First-principles data

Calculations on tetragonal LaYSb2Te2 [P4mm] (element: Sb) with r2SCAN+rVV10 with spin-orbit coupling yield an electric field gradient Vzz at the Sb site of -43.43 10²¹ V/m², a Sb quadrupolar asymmetry parameter ηQ of 0.01, a ¹²¹Sb quadrupole coupling constant of 570.3 MHz and a highest ¹²¹Sb NQR frequency of 171.1 MHz.

Calculations on YAcSb2Te2 [P4mm] with r2SCAN+rVV10 yield an electric field gradient Vzz at the Sb site of -45.75 10²¹ V/m², a Sb quadrupolar asymmetry parameter ηQ of 0.00 and a highest ¹²¹Sb NQR frequency of 180.2 MHz.